| formula | space group | functional | result |
|---|---|---|---|
| Ba2Zn3 | Cmce | r²SCAN | electrons per atom (filled shells, Ba 5p) 6.0; band centre from the Fermi level (filled shells, Ba 5p) -14.20 eV; electrons per atom (filled shells, Zn 3d) 10; band centre from the Fermi level (filled shells, Zn 3d) -7.26 eV |
| LaAuSi (lanthanum gold silicide) | Immm | r²SCAN | electrons per atom (filled shells, La 5d) 2.1; band centre from the Fermi level (filled shells, La 5d) -2.59 eV; electrons per atom (filled shells, La 4f) 0.2; band centre from the Fermi level (filled shells, La 4f) -2.04 eV; electrons per atom (filled shells, Au 5d) 9.5; band centre from the Fermi level (filled shells, Au 5d) -5.23 eV |
| Y-Au-Zn-Al compound Y2Au4ZnAl3 | P-4m2 | r²SCAN | electrons per atom (filled shells, Al 3p) 2.6; band centre from the Fermi level (filled shells, Al 3p) -3.23 eV |
| Mg-Pt-In compound MgPtIn4 | Cmcm | r²SCAN | electrons per atom (filled shells, Pt 5d) 9.1; band centre from the Fermi level (filled shells, Pt 5d) -3.70 eV; electrons per atom (filled shells, In 5s) 1.1; band centre from the Fermi level (filled shells, In 5s) -5.69 eV; electrons per atom (filled shells, In 5p) 2.2; band centre from the Fermi level (filled shells, In 5p) -3.52 eV |
| KAgPo | P4/nmm | r2SCAN+rVV10 | electrons per atom (filled shells, K 3p) 6.0; band centre from the valence band top (filled shells, K 3p) -14.52 eV; electrons per atom (filled shells, Ag 4d) 9.9; band centre from the valence band top (filled shells, Ag 4d) -4.03 eV; electrons per atom (filled shells, Po 6p) 5.0; band centre from the valence band top (filled shells, Po 6p) -2.06 eV |
| RbSb2S4 | P-1 | r2SCAN+rVV10 | electrons per atom (filled shells, Rb 4p) 6.0; band centre from the valence band top (filled shells, Rb 4p) -10.71 eV; electrons per atom (filled shells, Sb 5s) 1.8; band centre from the valence band top (filled shells, Sb 5s) -8.46 eV; electrons per atom (filled shells, Sb 5p) 2.5; electrons per atom (filled shells, S 3p) 4.6 |
| ScBe3As3 (scandium beryllium arsenide) | R-3 | r²SCAN | electrons per atom (filled shells, Sc 3d) 1.7; band centre from the valence band top (filled shells, Sc 3d) -3.32 eV; electrons per atom (filled shells, As 4s) 1.3; band centre from the valence band top (filled shells, As 4s) -11.60 eV; electrons per atom (filled shells, As 4p) 3.7; band centre from the valence band top (filled shells, As 4p) -3.56 eV |
| Ba8PN3I4 | R-3m | r2SCAN+rVV10 | electrons per atom (filled shells, I 5p) 5.7; band centre from the valence band top (filled shells, I 5p) -3.47 eV |
| UHSe | P-6m2 | r²SCAN | electrons per atom (filled shells, U 6d) 2.2; electrons per atom (filled shells, U 5f) 3.1; band centre from the Fermi level (filled shells, U 5f) -0.56 eV; electrons per atom (filled shells, H 1s) 1.1; band centre from the Fermi level (filled shells, H 1s) -4.50 eV; electrons per atom (filled shells, Se 4p) 4.3 |
| KBa2IrO4 | I4/mmm | r²SCAN | electrons per atom (filled shells, K 3p) 5.9; band centre from the valence band top (filled shells, K 3p) -13.93 eV; electrons per atom (filled shells, Ba 5p) 5.9; band centre from the valence band top (filled shells, Ba 5p) -12.77 eV; electrons per atom (filled shells, Ir 5d) 6.9; band centre from the valence band top (filled shells, Ir 5d) -3.32 eV |
| CoCmO3 | R-3c | r2SCAN+U | electrons per atom (filled shells, O 2p) 4.9; band centre from the valence band top (filled shells, O 2p) -3.06 eV |
| Ca2Rh4Sn3Ge (calcium rhodium tin germanide) | P-4m2 | r²SCAN | electrons per atom (filled shells, Rh 4d) 8.6; band centre from the Fermi level (filled shells, Rh 4d) -2.50 eV; electrons per atom (filled shells, Sn 5s) 1.4; band centre from the Fermi level (filled shells, Sn 5s) -7.95 eV; electrons per atom (filled shells, Sn 5p) 2.8; band centre from the Fermi level (filled shells, Sn 5p) -3.20 eV |
| Ba-Ag-In compound BaAg10In2 | Fmmm | r²SCAN | electrons per atom (filled shells, Ba 5p) 6.0; band centre from the Fermi level (filled shells, Ba 5p) -13.91 eV; electrons per atom (filled shells, Ag 4d) 9.9; band centre from the Fermi level (filled shells, Ag 4d) -4.91 eV; electrons per atom (filled shells, In 5s) 1.3; band centre from the Fermi level (filled shells, In 5s) -6.14 eV |
| AgBiSCl2 | Cmcm | r²SCAN | electrons per atom (filled shells, Ag 4d) 9.8; band centre from the valence band top (filled shells, Ag 4d) -2.74 eV; electrons per atom (filled shells, Bi 6s) 2.0; band centre from the valence band top (filled shells, Bi 6s) -10.51 eV; electrons per atom (filled shells, Bi 6p) 2.0; electrons per atom (filled shells, S 3p) 4.7 |
| Rb4Au2AsP | Amm2 | r2SCAN+rVV10 | electrons per atom (filled shells, As 4p) 4.5; band centre from the valence band top (filled shells, As 4p) -1.65 eV; electrons per atom (filled shells, P 3p) 4.4; band centre from the valence band top (filled shells, P 3p) -1.84 eV |
| La-Ru-Cu compound LaRuCu | Imma | r²SCAN | electrons per atom (filled shells, La 5d) 2.4; band centre from the Fermi level (filled shells, La 5d) -2.60 eV; electrons per atom (filled shells, La 4f) 0.2; band centre from the Fermi level (filled shells, La 4f) -1.88 eV; electrons per atom (filled shells, Ru 4d) 7.4; band centre from the Fermi level (filled shells, Ru 4d) -2.15 eV |
| Sr2EuV2O8 (strontium europium vanadium oxide) | R-3m | r²SCAN | electrons per atom (filled shells, Eu 5d) 0.8; band centre from the valence band top (filled shells, Eu 5d) -5.89 eV; electrons per atom (filled shells, Eu 4f) 6.9; band centre from the valence band top (filled shells, Eu 4f) -0.10 eV; electrons per atom (filled shells, V 3d) 3.0; band centre from the valence band top (filled shells, V 3d) -6.55 eV |
| Sr2Pd6AlAs | R-3m | r²SCAN | electrons per atom (filled shells, As 4p) 3.9; band centre from the Fermi level (filled shells, As 4p) -3.68 eV |
| Sc4AlSnN2 (scandium aluminum tin nitride) | P-6m2 | r²SCAN | electrons per atom (filled shells, Sn 5p) 2.9; band centre from the Fermi level (filled shells, Sn 5p) -3.00 eV; electrons per atom (filled shells, N 2p) 4.2; band centre from the Fermi level (filled shells, N 2p) -4.16 eV |
| Sc2GaAs (scandium gallium arsenide) | Cmcm | r²SCAN | electrons per atom (filled shells, As 4s) 1.6; band centre from the Fermi level (filled shells, As 4s) -10.97 eV; electrons per atom (filled shells, As 4p) 4.1; band centre from the Fermi level (filled shells, As 4p) -2.88 eV |
| La-Ir-Al compound LaIr3Al2 | P6/mmm | r²SCAN | electrons per atom (filled shells, Al 3p) 2.1; band centre from the Fermi level (filled shells, Al 3p) -3.91 eV |
| MgNi(TeO3)2 | C2/c | r2SCAN+U | electrons per atom (filled shells, O 2p) 5.1; band centre from the valence band top (filled shells, O 2p) -3.06 eV |
| Li2PbHfF8 | I-4 | r²SCAN | electrons per atom (filled shells, Pb 6s) 1.9; band centre from the valence band top (filled shells, Pb 6s) -3.83 eV; electrons per atom (filled shells, Pb 6p) 0.6; band centre from the valence band top (filled shells, Pb 6p) -3.55 eV; electrons per atom (filled shells, Hf 5d) 1.4; band centre from the valence band top (filled shells, Hf 5d) -4.11 eV |
| C13H8Co2MoO7 | P-1 | r2SCAN+rVV10 | electrons per atom (filled shells, Co 3d) 7.7; band centre from the valence band top (filled shells, Co 3d) -2.02 eV; electrons per atom (filled shells, Mo 4d) 4.8; band centre from the valence band top (filled shells, Mo 4d) -1.72 eV; electrons per atom (filled shells, H 1s) 0.6; band centre from the valence band top (filled shells, H 1s) -6.10 eV |